Computed values

Q: What does DFT-r2SCAN give for monoclinic B2BaC5 [C2]?
A: The heat of formation is -0.23 eV atom⁻¹.

Task: estimate the DFT-r2SCAN result for tetragonal Al2PdRh [P4/mmm].
Answer: heat of formation -1.01 eV atom⁻¹

Task: estimate the r2SCAN+D4 result for orthorhombic zinc diarsenide [Pna2_1].
Answer: heat of formation -0.21 eV atom⁻¹
Measurements on ZnAs2 (P21/c) find a formation enthalpy of -41.8 kJ/mol, or -0.144 eV/atom (single crystal, 298.15 K).

Q: What does r2SCAN+rVV10 give for PbCl2-type thorium(IV) sulfide [Pnma]?
A: The heat of formation is -2.33 eV atom⁻¹.
Measurements on it find a formation enthalpy of -626.3 kJ/mol (298 K).